Simulation summary

According to G0W0@r²SCAN, triclinic LiSi3BO8 in P1 has a calculated excess of the least direct gap over the band gap by G0W0, before the exciton of 0.05 eV.
At the r²SCAN+U level, orthorhombic SrBiCoSbO6 in Ama2 shows a magnetic moment of 0.00 μB/atom.